DFT results

When interstitial Mg in HfO2 [Pca21] (in the lowest form on its migration path) is calculated with PBEsol (remark: not checked against measurements), the lowest principal value of the force dipole tensor at defect charge q = +2, Fermi level at the top of the valence band (positive when it dilates the crystal) is 12.8 eV, the intermediate principal component of the defect elastic dipole in charge state +2, Fermi energy at the valence-band maximum, positive for a defect that expands the host is 15.4 eV and the highest principal component of the elastic dipole tensor, P_max (charge state +2, Fermi level at the valence band maximum, positive for expansion of the host) is 29.7 eV.